Computed values

CoGeNi<sub>3</sub>Si<sub>3</sub> (R3), Al-for-Ge substitution (Al<sub>Ge</sub>), 1 out of 4 by HISS => N(E) within ~0.4 eV of E<sub>F</sub> 0.174 states/eV per atom